Calculated properties

When a Zn atom (bonded to 4 O; 3.41 Å from the defect) at an O vacancy (charge +2; the missing O was bonded to 2 In and 2 Zn; nearest metals Zn at 2.0 Å, In at 2.4 Å, Zn at 2.6 Å, In at 2.9 Å and Zn at 3.3 Å) in amorphous In-Zn mixed oxide with a molar In-to-Zn ratio of 1:5 is calculated with LAK on r²SCAN geometries (remark: such values missed their lab check; a learned potential made the glass), the ⁶⁷Zn quadrupole coupling C_Q (eQV_zz/h) is 22.6 MHz.